Computed values

wurtzite AlN (P63mc), C on N's site next to Si on Al's site, charge +1, spin 1/2, about Cs symmetry by r2SCAN on HSE06 geometries → net spin magnetization summed over all Al sites 0.11 electrons, net spin magnetization summed over all C sites 0.59 electrons, net spin magnetization summed over all N sites 0.30 electrons, net spin magnetization summed over all Si sites 0.00 electrons
alpha-Al₂O₃ (R-3c, no. 167), osmium at the aluminum position, defect charge 0, electron spin 1/2, point symmetry ~C3 by DD-PBE0 on HSE06 geometries → net spin magnetization summed over all Al sites 0.01 electrons, net spin magnetization summed over all O sites 0.19 electrons, net spin magnetization summed over all Os sites 0.80 electrons